HfZrO4 (Pc), Al on Zr's site next to C on O's site, polar orthorhombic phase, Hf and Zr in alternate (001) planes, charge +3, at a 3-fold site of O, C1 symmetry, local vibrational mode: the highest of 3
functional: HSE06 at r²SCAN's lattice
remark: its lab check passed, but had no case like this
harmonic wavenumber: 1415 cm-1

GaP, O-Zn pair (OP–ZnGa), charge -1, spin 1/2, about Cs symmetry, nucleus: Ga with 3 P at 2.38 to 2.39 Å, with the most spin
functional: HSE06
remark: this charge is never the stable one; the isotropic part lacks core polarization
A_iso(⁶⁹Ga): 2214 MHz
axial hyperfine coupling constant b of ⁶⁹Ga (with A∥ = a + 2b): 73.6 MHz

ligand-exchange pathway from HfH2F2 + AlH3 to HfH3F + AlH2F in the gas phase
functional: collision-limit rate theory on ωB97M-V//ωB97X-D3(BJ)
remark: not checked against measurements; no saddle was found, and the real rate may be far lower; the pair may be trapped as a complex
log10 of an upper limit on the reaction probability per collision at 100 °C in the high-pressure limit: -7.2
log10 of an upper limit on the reaction probability per collision at 200 °C in the high-pressure limit: -5.6
log10 of an upper limit on the reaction probability per collision at 300 °C in the high-pressure limit: -4.6
log10 of an upper limit on the reaction probability per collision at 400 °C in the high-pressure limit: -3.9

amorphous In-Zn oxide (In:Zn = 5:1), mean spectrum of 8 random O atoms, defect-free, quenched sample 2, 1 eV broadening, energy scale calibrated to ZnO's measured peak
functional: r²SCAN with a full core hole
remark: such values missed their lab check; a learned potential made the glass
O K-edge absorption threshold (taken at a cross-section of 0.25 Mb): 531.34 eV
O K-edge absorption centroid position in the 528–548 eV window: 538.38 eV
O K-edge XAS peak position (1st of 3 peaks): 533.3 eV
O K-edge photoabsorption peak location (no. 2 of 3): 536.0 eV
O K-edge XANES peak position (peak 3 of 3): 537.9 eV

ordered inverse spinel Zn2SnO4 (P4_122), Ru atom occupying a Sn lattice site (RuSn)
functional: r2SCAN
Ru–O nearest-neighbour bond length for charge -1: 2.04 angstrom
Ru off-site displacement, q = -1: 0.04 angstrom

orthorhombic Hf0.5Zr0.5O2 capacitor with TiN(111) electrodes, added Al atom (bonded to 3 O at 1.83 to 1.92 Å and 1 Ti at 2.88 Å; 2.8 Å into the orthorhombic Hf0.5Zr0.5O2 from the electrode's outer plane that the polarization points towards) at Al on Zr's site (2.8 Å into the orthorhombic Hf0.5Zr0.5O2 from the electrode's outer plane that the polarization points towards) in a stack
functional: r²SCAN ΔSCF
remark: atoms' shifts narrowly missed their lab check; one small model of the interface; the stack's own moments are left out; the oxide's binding energies are probably too high
Al 2p XPS peak position in binding energy (EF = 0, calibrated to one measured peak): 74.48 eV

Ge(100)-(2×1), with one H on each dimer atom, etch step (*Ge)2(*GeH)GeCl + HF(g) → (*Ge)2GeClF + *GeH2 (HF breaking the Ge-Ge dimer bond), 1.28 nm² cell
functional: HSE06-D3(BJ)//r²SCAN+rVV10
remark: r2SCAN+rVV10 missed its lab check on barriers
intrinsic activation barrier (referenced to the adsorbed reactants): 1.59 eV
relative TS energy (separated reactants = 0): 1.27 eV
Ea,rev: 1.56 eV

a-Ga-Zn-O (cation ratio Ga:Zn = 2:1), O atom (bonded to 2 Ga and 1 Zn at 1.82 to 1.93 Å), non-defective cell, melt-quench realization 8
functional: LAK on r²SCAN geometries
remark: such values missed their lab check; a learned potential made the glass
NQCC C_Q for ¹⁷O: 3.79 MHz

reaction of SiHCl3 with HBr to form SiBrCl3 and H2 in the gas phase
functional: ωB97M-V//ωB97X-D3(BJ)
remark: this method missed its lab check on activation energies
Δ‡H at 298 K (singlet PES, referenced to separated reactants): 177.5 kJ/mol

Si-O scission by OH⁻(aq) in SiF3-OTi(OH)3 (Ti silicate cluster), microsolvated by 3 extra waters, 1 mol/L etchant, associative route
functional: PBE0-D3(BJ)/SMD//B3LYP-D4
remark: this method missed its lab check; the change with temperature is unreliable; the metal has fewer neighbors than in many solids, so may react far more easily than its film; the metal may hold too few waters; forms with a further bridge, which can be much lower, were left out
log10 of the reaction rate per bond in 1/s from the Eyring equation at 80 °C with 1 M etchant: 2.1

clean Cu(110) surface, surface Cu atom (bonded to 11 Cu, and to Mo of the adsorbate; 1.1 Å below the adsorbate-free surface's top heavy atom) beside the adsorbed product of the step MoO2Cl2 → MoO2Cl* + Cl*, adsorbed at a surface density of 0.93 × 10¹⁴ per cm²
functional: r²SCAN ΔSCF on r²SCAN+rVV10 geometries
remark: its lab check passed, but had no case like this; not fully relaxed in its magnetic state; the product may have lower forms
Cu 2p3/2 core-level binding energy (CLBE, Fermi-level reference, aligned to one measured peak): 932.75 eV
Cu 2p3/2 core-level shift with respect to the substrate line: -0.05 eV
initial-state part of BE(Cu 2p3/2) − BE(substrate Cu 2p3/2): 0.04 eV
Cu 2p3/2 core-level shift from the substrate line (final-state part only): -0.09 eV

amorphous SiO2 with a surface OH density of 4.1 nm⁻², N atom (in C7H11HfN; bonded to 2 C and Hf; accepting an H bond from O) of the adsorbed product of the step O-H* + O-Hf(C5H5)(NMe2)2* → (O)2Hf(C5H5)(NMe2)* + HNMe2 (earlier: HfCp(NMe2)3 binds at O-H and loses NMe2 as HNMe2), adsorbed at a surface density of 0.69 × 10¹⁴ per cm²
functional: HSE06 ΔSCF on r²SCAN+rVV10 geometries
remark: not checked against measurements; one small patch, and a learned potential made the glass; the surface is metastable, as it has a lower form; the product may have lower forms
nitrogen 1s core-electron binding-energy shift relative to N bonded to 2 C and Hf in gaseous HfCp(NMe2)3, averaged over 3 such atoms: 1.07 eV